Calculated properties

GGA-PBEsol run on As2Sr3 (0 1 0) (Immm, No. 71), 11.9 Å thin film finished: surface energy = 0.44 J/m²
r²SCAN+SOC run on Au2SbSn (11-20) (R-3m, No. 166), 6.1 Å thin film (remark: doubtful: it includes the strain energy of another functional's geometry) finished: surface energy = 0.62 J/m²
DFT-LDA run on Al2Ga2InP5 (1 0 0) (I-4m2, No. 119), 7.8 Å thin film (remark: doubtful: it includes the strain energy of another functional's geometry) finished: surface energy = 0.97 J/m²
HSE12 run on NaAsS2 (C2/c), (001) surface, 5.5 Å film (remark: doubtful: it includes the strain energy of another functional's geometry) finished: surface energy = 0.08 J/m²
vdW-DF-C09 run on Al2O6PbTi (0 0 1) (C2/c, No. 15), 8.3 Å thin film (remark: doubtful: it includes the strain energy of another functional's geometry) finished: surface energy = 1.28 J/m²
GGA-PBEsol run on Ta2Ru5As (Pbam), (100) surface, 13.5 Å film finished: surface energy = 2.90 J/m²
GGA-PBEsol run on Hf2NiP (0 1 0) (P21/m, No. 11), 3.6 Å thin film finished: surface energy = 2.42 J/m²
BLYP run on LaFeCN (P4/nmm), (100) surface, 3.6 Å film (remark: doubtful: it includes the strain energy of another functional's geometry) finished: surface energy = 1.37 J/m²
mBEEF run on CaCo4Sn6 (0 0 1) (I-42m, No. 121), 9.3 Å thin film (remark: doubtful: it includes the strain energy of another functional's geometry) finished: surface energy = 1.08 J/m²
HSE run on CdO3Sn (11-20) (R3c, No. 161), 11.1 Å thin film finished: surface energy = 1.20 J/m²
WC run on AlMnRuTi (1 1 0) (F-43m, No. 216), 4.2 Å thin film (remark: doubtful: it includes the strain energy of another functional's geometry) finished: surface energy = 2.40 J/m²
GGA-PBEsol run on MgPb4S4Se (0 1 0) (C2/m, No. 12), 8.2 Å thin film finished: surface energy = 0.37 J/m²
HSE run on Fe5Pt2PdNi2 (P4/mmm), (110) surface, 5.6 Å film (remark: doubtful: it includes the strain energy of another functional's geometry) finished: surface energy = 1.92 J/m²
SevenNet-0 (machine-learned potential) run on CoLa3 (0 0 1) (Pnma, No. 62), 9.7 Å thin film finished: surface energy = 0.57 J/m²
rigid-ion Morse (force field) run on Er2Si2O7 (C2/m), (110) surface, 5.3 Å film finished: surface energy = 1.32 J/m²
PET-OMAD-S (machine-learned potential) run on Al2Au8Mg (1 1 0) (C2/m, No. 12), 7.7 Å thin film finished: surface energy = 1.20 J/m²